Computed values

BrHOSr (010) surface in C2/m, slab thickness = 8.5 Å by HISS (remark: doubtful: it includes the strain energy of another functional's geometry) -> surface energy per unit area 0.39 J m-2
BaSrZn2 in P4/mmm, neutral Sr-on-Ba antisite, 32-atom cell by r2SCAN -> density of states within about 0.4 eV of the Fermi energy 0.747 states/eV per atom
Au2Ga2Y (100) surface in P4/nmm, slab thickness = 8.5 Å by HSE06 -> calculated E_gap 0.00 eV
Ir2Rh in I4/mmm, (001) surface, 11.4 Å film by r2SCAN -> density of states within about 0.2 eV of the Fermi energy 1.129 states/eV per atom
AgAuBa2Mg4Si2 in Amm2 by r2SCAN -> calculated E_gap 0.00 eV
CdTe3Zn2 in Imm2 by r2SCAN -> formation energy from the elements -0.56 eV per atom
Al2As8Ga3In3 in R3m, neutral Al_In center (site 1 of 3), relative to the pure elements, supercell of 64 atoms by r2SCAN -> energy of formation -0.61 eV
AgErTe2 in P-42_1m by r2SCAN -> density of states within about 0.2 eV of the Fermi energy 1.059 states/eV per atom, electron spin polarization in an energy window around E_F -96.59 %, maximum spin magnetic moment on a single atom 2.894 Bohr magnetons
BaCu2Ga5 in Immm by PBEsol -> B_0 69 GPa
BaKO6Ta2 in Fm-3m, neutral N_i center, 30-atom host supercell by SG4 -> density of states within about 0.4 eV of the Fermi energy 0.155 states/eV per atom
Ba2HfO12Pb2Zr3 in P-4m2 by HSE06 (remark: doubtful) -> directional harmonic mean hole mass ⟨1/m_h*⟩⁻¹ 1.499 m₀
Ir2MgSn2 (10-10) surface in P-3m1, slab thickness = 11.6 Å by TM -> density of states within about 0.2 eV of the Fermi energy 0.480 states/eV per atom